DFT results

TaC [Fm-3m], free-standing [100] NW (diameter 0.44 nm), modeled as a periodic Ta3C3 cell of 6 atoms / r²SCAN / average bond length change upon relaxation from the ideal cut: -3.6 % / maximum wire width measured from nucleus to nucleus: 3.3 Å
Al3Ir [P63/mmc], free-standing [10-10] NW (diameter 0.92 nm), modeled as a periodic Al24Ir8 cell of 32 atoms / r²SCAN (remark: partly reconstructed from the ideal cut) / average bond length change upon relaxation from the ideal cut: 0.7 % / maximum wire width measured from nucleus to nucleus: 8.5 Å
OsAl [Pm-3m], free-standing 0.99 nm diameter [110] nanowire, 24 atoms per repeat, as Al12Os12 / r²SCAN (remark: partly reconstructed from the ideal cut) / average bond length change upon relaxation from the ideal cut: 0.5 % / maximum wire width measured from nucleus to nucleus: 8.3 Å